optB88-vdW predicts that orthorhombic GeSi₁₅ in Amm2 (+1.5% biaxial strain in the (010) plane) has a hole effective mass (harmonic mean over directions) of 0.225 m₀.
PBE predicts that orthorhombic Y₂Sc₃In₂N₇ in Imm2 has a hole effective mass (harmonic mean over directions) of 0.462 m₀.
r²SCAN predicts that monoclinic Cd₃ZnSe₄ in Pm (+2.4% uniaxial strain along [100]) has a hole effective mass (harmonic mean over directions) of 0.286 m₀, a strain energy of 3.217 meV atom⁻¹ and a σ (uniaxial, tension positive) of 1.686 GPa.
LDA predicts that ScAlN2 in R-3m (+2% biaxial strain in the (0001) plane, other dimensions held) has a hole effective mass (harmonic mean over directions) of 0.442 m₀ and a direction-averaged in-plane stress σip (positive for tension) of 11.53 GPa.
PBE predicts that tetragonal Bi₂ScAlO₆ in P4/mmm (remark: doubtful) has a hole effective mass (harmonic mean over directions) of 1.497 m₀.
r2SCAN+D3(BJ) predicts that monoclinic W₄SSe₆Te in Cm has a hole effective mass (harmonic mean over directions) of 0.884 m₀.
GLLB-SC gives monoclinic CdHgS₂ in Cm (-0.5% uniaxial strain along [100]) a hole effective mass (harmonic mean over directions) of 0.273 m₀.
LDA+U gives rhombohedral magnesium metasilicate in R32 (remark: doubtful) a hole effective mass (harmonic mean over directions) of 2.683 m₀.
PBE gives monoclinic MgCdW₂O₈ in P2 (+1.2% uniaxial strain along [001]) (remark: doubtful) a hole effective mass (harmonic mean over directions) of 2.331 m₀.
RPBE predicts that BaCaTi2O6 in Amm2 has a hole effective mass (harmonic mean over directions) of 1.421 m₀.
GLLB-SC predicts that Zn4HfGeSi2N8 in P1 (remark: doubtful) has a hole effective mass (harmonic mean over directions) of 2.077 m₀.
GLLB-SC gives orthorhombic Ge₃Si₃N₈ in Imm2 (+2% biaxial strain in the (001) plane) a hole effective mass (harmonic mean over directions) of 1.020 m₀.
r²SCAN predicts that tetragonal strontium aluminum tantalate in P4/mmm (remark: doubtful) has a hole effective mass (harmonic mean over directions) of 1.367 m₀.
PBEsol gives a sheet of Sn2AsPCl2 a hole effective mass (harmonic mean over directions) of 0.205 m₀.
optB88-vdW gives rhombohedral Mg₅Zn₂O₇ in R3̄m a hole effective mass (harmonic mean over directions) of 1.136 m₀.
PBEsol gives tetragonal Sr₂TiSnO₆ in P4/mmm (at 2 GPa) (remark: doubtful) a hole effective mass (harmonic mean over directions) of 1.062 m₀.
PBEsol gives monoclinic Mg₂SSe in Cm a hole effective mass (harmonic mean over directions) of 0.637 m₀.
BLYP gives hieratite (potassium hexafluorosilicate) (+1.6% uniaxial strain along [001]) (remark: doubtful) a hole effective mass (harmonic mean over directions) of 5.046 m₀.
PBE predicts that MgZn3O4 in Cm (-4.5% biaxial strain in the (100) plane) has a hole effective mass (harmonic mean over directions) of 0.726 m₀ and a direction-averaged in-plane stress σip (positive for tension) of -10.26 GPa.
PBEsol predicts that rhombohedral Cd₂SnGeO₆ in R3 (remark: doubtful) has a hole effective mass (harmonic mean over directions) of 2.410 m₀.
rev-vdW-DF2 predicts that monoclinic Ge₈SSe₃Te₄ in Pm (+0.8% uniaxial strain along [010]) has a hole effective mass (harmonic mean over directions) of 0.287 m₀, a strain energy of 0.218 meV atom⁻¹ and a σ (uniaxial, tension positive) of 0.334 GPa.
GLLB-SC predicts that BaSrMg4P4 in P-3m1 has a hole effective mass (harmonic mean over directions) of 0.425 m₀.
PBE gives a freestanding sheet of SnSSe (+0.8% biaxial strain in its plane) a hole effective mass (harmonic mean over directions) of 0.577 m₀, a strain energy of 1.277 meV atom⁻¹ and an average in-plane stress (tensile positive) of 0.600 N/m.
r2SCAN+D3(BJ) gives triclinic H₂SO₃ in P1 (on the lattice of H2SeO3) (remark: doubtful) a hole effective mass (harmonic mean over directions) of 3.911 m₀.